Calculations on the O-transfer step from adsorbed CH₂CHCHCH₂O to the Ru(0001) surface, CH₂CHCHCH₂O* → CH₂CHCHCH₂* + O* with rev-vdW-DF2 yield a C–O distance in the transition state, breaking bond of 1.95 Å, a magnitude of the TS imaginary frequency with the slab atoms held fixed of 441 cm^-1, a q_Bader(ads) at the TS of -0.89 e and a ΔE_ZPE‡ for the forward reaction of -0.09 eV.

Calculations on an In atom (bonded to 6 O at 2.16 to 2.36 Å; 7.0 Å into the amorphous In2O3 from the interface) in a stack of amorphous HfO₂ on an amorphous In₂O₃ substrate with PBEsol ΔSCF on HSE06 geometries (remark: atoms' shifts narrowly missed their lab check; one small model of the interface) yield an indium 3d binding energy minus its average over the interior of the amorphous In₂O₃ layer of 0.19 eV, an initial-state ΔBE(In 3d) vs. mean line in the a-In₂O₃ interior of 0.20 eV and a total minus initial-state In 3d core-level shift (both relative to the mean line inside the amorphous In₂O₃) of -0.01 eV.

Calculations on an individual Mo atom on the (0001) surface of Hf with DFT-PBEsol (remark: functionals disagree on its spin) yield a shortest adatom–Hf bond length at the global-minimum site of 2.53 Å, an adsorption height at the most stable site, measured from the clean surface's topmost atom of 1.70 Å and a magnitude of the adatom's Hirshfeld magnetic moment (spin only) at the lowest-energy site of 0.00 μB.

Calculations on gaseous RhCl(CO) with PW6B95-D3(BJ)//ωB97X-D3(BJ) (remark: the singlet is spin-contaminated, so the true gap may be twice this) yield a singlet–triplet gap (ES − ET) of 18.3 kJ/mol.